1. Zn_Al defect near the interface between amorphous Al₂O₃ and the amorphous InGaZnO₄ beneath it, 4-coordinated site (all O) in amorphous Al₂O₃, 0.9 Å away from interface 1: HSE06 (remark: one site in one model) M_tot (spin) for charge state -1 0.00 μB, d(Zn–O), shortest bond of the Zn atom, q = -1 1.918 Å, atomic charge of Zn in the intrinsic atomic orbital basis, charge state -1 1.55 e
2. near-interface Ge dangling-bond defect in SiO₂/Ge(001) (three Ge neighbors) after substitution of N for the undercoordinated atom, 1.0 angstroms inside the germanium from interface 2: HSE06 (remark: one site in one model) M_tot (spin) for charge state -2 0.00 μB, d(N–Ge), shortest bond of the N atom, q = -2 1.887 Å, atomic charge of N in the intrinsic atomic orbital basis, charge state -2 -0.88 e
3. Ge vacancy near the SiO₂/strained Si₀.₅Ge₀.₅(001) interface (in-plane lattice parameter of Si), 6.4 Å deep in Si₀.₅Ge₀.₅ from interface 1, site coordinated by 2 Ge and 2 Si: HSE06 (remark: one site in one model) M_tot (spin) for charge state +1 1 μB, d_min(Si-Ge) across the vacancy, q = +1 2.91 Å, largest Hirshfeld atomic magnetic moment, on Ge, in charge state +1 0.37 μB
4. W-substitutional Lu in freestanding ML 2H-WS₂: HSE06 (remark: may be a broken-symmetry spin state; such sites, shapes and spins missed their lab check) total spin magnetisation (q = -1) 0.0 μB